DFT results

At the r2SCAN level, Cs2ThH2S4 (P-1) shows a harmonic mean of the directional hole effective masses of 1.090 mₑ.

According to PBEsol, Ba8ZnHg3As2P6 (P1) (remark: doubtful: the gap is so narrow that the bands may be inverted) has a harmonic mean of the directional hole effective masses of 0.236 mₑ.

At the r2SCAN+rVV10 level, Pb4SnGeBr12 (C2/m) shows a harmonic mean of the directional hole effective masses of 1.788 mₑ.

According to PBEsol, Sr4BiBr5 (C2/m) has a harmonic mean of the directional hole effective masses of 0.429 mₑ.